RPBE ΔSCF on r2SCAN+rVV10 geometries run on pristine C54 TiSi₂(001), N atom (in C9H17N2Zr; bonded to 2 C and Zr, and to Ti of the surface) of reacted ZrCp(NMe2)3 (split into C9H17N2Zr (on Si and Ti) and C2H6N (on Ti)), coverage = 0.64/nm2 (remark: its lab check passed, but had no case like this; the thin slab distorts; the surface is metastable, as it has a lower form; other products may be lower) finished: core-level N 1s binding energy (from the Fermi level, calibrated to one measured line) = 398.37 eV
ωB97M-V/C-PCM//B3LYP-D4 with no outer waters and a literature proton hydration energy run on single-electron reduction of the [WOF₅(OH)]²⁻ anion to [WOF₅(OH)]³⁻ in water (remark: the same calculation in ωB97M-V/SMD missed its lab check) finished: standard reduction potential vs SHE = -2.10 V